{"compound": "SrNi5Ge3", "space_group": "Cmcm", "method": "DFT-r2SCAN", "zz component of the Sr electric-field-gradient tensor in its principal axis system [×10²¹ V/m²]": 1.46, "η_Q(Sr)": 0.06, "Sr NQCC (absolute value) [MHz]": 10.8, "highest ν_NQR(Sr) [MHz]": 1.80}
{"compound": "Cu5Se2S2", "space_group": "Cm", "method": "DFT-r2SCAN", "worst-axis resistivity scaling figure of merit ρ_0 × λ [×10⁻¹⁶ Ω m²]": 40.6}
{"compound": "CsZnP3O9", "space_group": "R3, No. 146", "method": "DFT-HSE06", "calculated smallest direct band-gap energy E_g,dir [eV]": 7.03, "calculated electronic band gap E_g with SOC included [eV]": 7.00}
{"compound": "Ta3AlC2", "space_group": "P63/mmc, No. 194", "method": "DFT-r2SCAN", "zz component of the Al electric-field-gradient tensor in its principal axis system [×10²¹ V/m²]": -3.98, "η_Q(Al)": 0.00, "Al NQCC (absolute value) [MHz]": 14.1, "highest ν_NQR(Al) [MHz]": 4.23, "zz component of the C electric-field-gradient tensor in its principal axis system [×10²¹ V/m²]": -0.16, "η_Q(C)": 0.00}
{"compound": "Mg3Pd2Ga7", "space_group": "R-3m, No. 166", "method": "DFT-r2SCAN", "n(Pd 4d) per atom summed over filled states": 9.4, "centre of gravity of the occupied Pd 4d states with respect to the Fermi energy [eV]": -3.61, "n(Ga 4s) per atom summed over filled states": 1.1, "centre of gravity of the occupied Ga 4s states with respect to the Fermi energy [eV]": -6.66, "n(Ga 4p) per atom summed over filled states": 2.5, "centre of gravity of the occupied Ga 4p states with respect to the Fermi energy [eV]": -4.05}
{"compound": "V5As3", "space_group": "Pnma, No. 62", "method": "DFT-r2SCAN", "Bader volume averaged over V sites [Å3]": 11.4, "Bader volume averaged over As sites [Å3]": 21.1}
{"compound": "LiFeN", "space_group": "Pnma", "method": "r2SCAN + spin-orbit coupling", "Fe orbital magnetic moment (spin quantization axis along b) [μB]": 0.035, "m_orb(Fe) for M ∥ c [μB]": 0.028}
{"compound": "ZrPd9Ga2", "space_group": "P4/mmm, No. 123", "method": "DFT-r2SCAN", "Zr 4d projected DOS at the Fermi level (states/eV per Zr atom)": 0.31, "Pd 4d projected DOS at the Fermi level (states/eV per Pd atom)": 0.55, "Ga 4s projected DOS at the Fermi level (states/eV per Ga atom)": 0.11, "Ga 4p projected DOS at the Fermi level (states/eV per Ga atom)": 0.13}
{"compound": "Y5Mg4Ru", "space_group": "P4/mmm, No. 123", "method": "DFT-r2SCAN", "worst-axis resistivity scaling figure of merit ρ_0 × λ [×10⁻¹⁶ Ω m²]": 19.8, "degree of transport spin polarisation [%]": -7}
{"compound": "ZrPd9Au2", "space_group": "P4/mmm", "method": "DFT-r2SCAN", "Bader volume averaged over Zr sites [Å3]": 12.1, "Bader volume averaged over Pd sites [Å3]": 15.7, "Bader volume averaged over Au sites [Å3]": 17.5}
{"compound": "MnNi2P", "space_group": "Pnma, No. 62", "method": "DFT-r2SCAN", "zz component of the Mn electric-field-gradient tensor in its principal axis system [×10²¹ V/m²]": 1.47, "η_Q(Mn)": 0.49, "Mn NQCC (absolute value) [MHz]": 11.7, "highest ν_NQR(Mn) [MHz]": 3.36, "zz component of the Ni electric-field-gradient tensor in its principal axis system [×10²¹ V/m²]": -3.65, "η_Q(Ni)": 0.32}
{"compound": "Ca3CuZn3", "space_group": "C2/m", "method": "DFT-r2SCAN", "Ca 3d projected DOS at the Fermi level (states/eV per Ca atom)": 0.66, "Cu 3d projected DOS at the Fermi level (states/eV per Cu atom)": 0.070, "Zn 3d projected DOS at the Fermi level (states/eV per Zn atom)": 0.006}